Simulation summary

According to LDA, a substitutional Ge impurity at the In site (Ge_In) in tetragonal indium bismuthide (InBi) (#129) (sublattice concentration 1/16) (remark: doubtful: it includes the strain energy of another functional's geometry) has a substitution energy E_sub of 0.48 eV.
According to r²SCAN, La substituting for Mo in β-MoGe2 (I4/mmm) (1 in 9) has a substitution energy E_sub of 2.44 eV.
At the r²SCAN level, a substitutional Ta impurity at the Y site (Ta_Y) in cubic YPdZn4 (#216) (sublattice concentration 1/4) shows a substitution energy E_sub of 2.01 eV.
According to optB88-vdW, a substitutional Sn impurity at the As site (Sn_As) in monoclinic ordered GaP0.5As0.25Sb0.25 (#6) (sublattice concentration 1/4) (remark: doubtful: it includes the strain energy of another functional's geometry) has a substitution energy E_sub of 1.23 eV.
According to LDA, a substitutional Mo impurity at the Sn site (Mo_Sn) in černýite (copper cadmium tin sulfide) (sublattice concentration 1/5) (remark: doubtful: it includes the strain energy of another functional's geometry) has a substitution energy E_sub of 0.74 eV.
At the r²SCAN level, a substitutional Lu impurity at the Mo site (Lu_Mo) (site 1 of 2) in hexagonal molybdenum mononitride (MoN) (#194) (sublattice concentration 1/16) shows a substitution energy E_sub of -2.19 eV.
According to PET-OMAD-S (machine-learned potential), a substitutional Ta impurity at the W site (Ta_W) (site 1 of 2) in orthorhombic W2Ru5Co (#38) (sublattice concentration 1/8) has a substitution energy E_sub of -0.48 eV.
At the r²SCAN level, a substitutional Al impurity at the Zn site (Al_Zn) (next to 8 Hf, 1 Pt and 5 Zn) in tetragonal Hf5PtZn4 (#123) (sublattice concentration 1/16) shows a substitution energy E_sub of -0.08 eV.
At the HSE06 level, a substitutional As impurity at the Te site (As_Te) (site 1 of 5) in monoclinic MgCd5SeTe5 (#6) (sublattice concentration 1/10) (remark: doubtful: the run may have ended in a false, metastable or unconverged electronic or spin state) shows a substitution energy E_sub of 1.90 eV.
At the r2SCAN+rVV10+SOC level, a substitutional Ge impurity at the Al site (Ge_Al) in hexagonal MgV4AlC2 (#187) (sublattice concentration 1/4) shows a substitution energy E_sub of 0.12 eV.
According to PET-OMat-S (machine-learned potential), a substitutional Mo impurity at the Sb site (Mo_Sb) (site 4 of 4) in monoclinic Sb4Te3 (#12) (sublattice concentration 1/24) (remark: doubtful: it includes the strain energy of another functional's geometry) has a substitution energy E_sub of 0.92 eV.
According to r²SCAN, a substitutional Ca impurity at the Mg site (Ca_Mg) in tetragonal Rb2MgMnF6 (#123) (sublattice concentration 1/4) (remark: not the ground state) has a substitution energy E_sub of -0.88 eV.